First-principles data

## bare monoclinic HfO2(-111), ordered monolayer of the thiol C11H25NS (R-SH → RS* + H*, R = 11-aminoundecyl, H* on a surface anion), 4.58 molecules per nm², 2 per cell
rev-vdW-DF2 results
remark: not checked against measurements; protons moved, so the layer isn't quite the equation's product
energy change per molecule on reaction of the gas with the uncoated surface (negative if energy is released): -2.13 eV
reaction energy per unit area relative to the uncoated surface and gas-phase molecules (negative = favorable): -9.8 eV/nm²

## CH₃NH₂* dissociation to CH₃NH* and H* on NiSi(010) with mixed Ni/Si termination (indexed with b < a < c)
r2SCAN+rVV10//rev-vdW-DF2 results
remark: not checked against measurements
ΔE_rxn (species adsorbed separately): -0.35 eV

## titanium–cesium neutral-atom pair in isolation, lowest electronic state found, relative to the separate atoms
scalar-relativistic LDA results
remark: not checked against measurements
E_int at R = 0.3 Å: 7693.1 eV
E_int at R = 0.35 Å: 5198.7 eV
E_int at R = 0.4 Å: 3661.9 eV
E_int at R = 0.45 Å: 2666.3 eV
E_int at R = 0.5 Å: 1957.8 eV
E_int at R = 0.6 Å: 1075.8 eV

## SiClI adsorbate on the silicon-terminated (111) face of TiSi₂ in the C54 structure
RPBE//rev-vdW-DF2 results
remark: the same calculation in rev-vdW-DF2 missed its lab check; some starts fell apart, so it may be short-lived
E_f (vs. HCl(g), SiH₄(g), HI(g), H₂(g)): -1.36 eV

## reaction CH₂CHCHO* + O* → CH₂CHCO* + OH* on the Rh(111) surface
harmonic transition-state theory on RPBE//rev-vdW-DF2 results
log10 of the site-normalized forward rate constant in s⁻¹ at unit coverages, 200 °C: -0.8
log10 of the site-normalized forward rate constant in s⁻¹ at unit coverages, 300 °C: 1.7
log10 of the site-normalized forward rate constant in s⁻¹ at unit coverages, 400 °C: 3.5
log10(k_rev/s⁻¹) at 300 °C, per site at unit coverages: 1.1

## gaseous PEt3, name: triethylphosphine
ωB97M-V//ωB97X-D3(BJ) results
P 3p AO contribution to the ionized MO (vertical ionization): 65 %
P 3s AO contribution to the ionized MO (vertical ionization): 12 %
H 1s AO contribution to the ionized MO (vertical ionization): 11 %
C 2p AO contribution to the ionized MO (vertical ionization): 10 %
RMS radius of the vertically ionized orbital: 1.7 Å

## activated complex for nitrogen diffusion into the (110) face of tungsten, the most weakly bound atom of an adsorbed layer of 5.3 N atoms/nm² (3 per cell), with the others left on the surface, between its most stable site up to 2.15 Å deep and that 2.15 to 4.3 Å deep
rev-vdW-DF2 results
N local-mode frequency, lower of two normal to the migration path, host frozen: 619 cm-1
vibrational wavenumber of N in the frozen host (upper of two modes normal to the path): 702 cm-1

## gaseous MoCl(NCMe)2⁺, quintet, cation of: bis(acetonitrile)chloromolybdenum
ωB97X-D3(BJ) results
Hirshfeld spin population on each acetonitrile ligand: 0.17

## amorphous indium-gallium oxide (2:1 In:Ga), Ga atom (neighbours O at 1.90, 1.91, 1.97 and 2.02 Å; H at 1.72 Å; nearest metal Ga at 3.11 Å; 1.72 Å from the defect) at an O vacancy holding one H (charge +1; as H on metal; the missing O was bonded to 1 In and 2 Ga; nearest metals Ga at 2.1 Å, Ga at 2.5 Å, In at 3.1 Å, Ga at 3.2 Å and Ga at 3.6 Å)
HSE06 ΔSCF on r2SCAN geometries results
remark: not checked against measurements; a learned potential made the glass; without the cell's charged background, about 0.2 eV higher per unit of positive charge
XPS chemical shift ΔE_b of the Ga 2p level relative to its mean in the defect-free film: 0.01 eV

## SiC (polytype 3C, space group F-43m, dopant Ge, C-site dopant occupancy 3.12%, concentration 1.5×10²¹ cm⁻³), periodic array of neutral dopants, at the undoped r2SCAN lattice, no spin-orbit coupling
HSE06 on r2SCAN geometries results
remark: not checked against measurements
ratio of free-carrier concentration in the host bands to dopant concentration: 0.00
theoretical energy gap of the pure host crystal: 2.223 eV
theoretical occupied–unoccupied gap of the doped cell on the sampled k-grid: 1.487 eV

## dissociation step *CHNH₂ → *NH₂ + *CH on the (110) facet of CoSi₂ terminated by both Co and Si
rev-vdW-DF2 results
r(C···N) of the scissile bond in the transition structure: 2.21 Å
absolute value of the transition-state imaginary frequency, frozen slab: 281 cm-1
net adsorbate charge at the transition state from Bader analysis: -1.40 e
ΔE_ZPE‡ for the forward reaction: -0.12 eV

## ZB ZnO containing 41.7% cadmium (cation basis), stress-free, one quasi-random Zn28Cd20O48 cell
DFT (LDA) results
remark: not checked against measurements
energy difference from the wurtzite phase, E − E_wurtzite: 8.9 meV per formula unit

## selenium–krypton neutral-atom pair in isolation, lowest electronic state found, relative to the separate atoms
scalar-relativistic PBE0 results
remark: not checked against measurements
E_int at R = 2.2 Å: 1.470 eV
E_int at R = 2.4 Å: 1.089 eV
E_int at R = 2.6 Å: 0.686 eV
E_int at R = 2.8 Å: 0.331 eV
E_int at R = 3 Å: 0.153 eV
E_int at R = 3.25 Å: 0.052 eV

## polar orthorhombic (Pca21) Hf0.5Zr0.5O2 with Mn on 9.38% of the cation sites and compensating vacancies on 4.69% of the O sites, stress-free, one quasi-random Zr15Hf14Mn3O61 cell, single domain, axis 1 the long one and 3 along the polarization as counted from fluorite
r2SCAN+rVV10 results
remark: not checked against measurements
stiffness tensor element c44: 68 GPa
stiffness tensor element c55: 65 GPa
stiffness tensor element c66: 90 GPa

## gas-phase ion-pair formation e⁻ + SiH2(OiPr) → SiH2⁻ + OiPr⁺ (rearranged) + e⁻
PBE0-D3(BJ)//ωB97X-D3(BJ) results
remark: not checked against measurements
reaction threshold energy from thermochemistry at 0 K: 8.22 eV

## molybdenum in Im3̄m, cubic, H atoms dispersed at random in the lattice interstices, 6.0 per 100 lattice sites, atoms at rest, averaged over directions
r2SCAN + Kubo-Greenwood on PBEsol geometries results
remark: not checked against measurements
electrical resistivity in the T → 0 limit: 4.9 uOhm cm
specific residual resistivity of the defects ρ_0/c: 0.82 μΩ cm per % of sites